DFT results

HSE06 predicts that a Si atom (bonded to 3 Si at 2.35 to 2.39 Å and 1 As at 2.45 Å; bonded to the added As; 0.9 Å into the Si from the interface) at a Si dangling bond (backed by two O and one Si) with As in place of the Si (charge 0; 1.5 Å into the amorphous SiO2 from the interface) in a stack of SiO2-covered Si(110) (remark: one small model of the interface) has a ground-state IAO charge of Si of -0.15 e.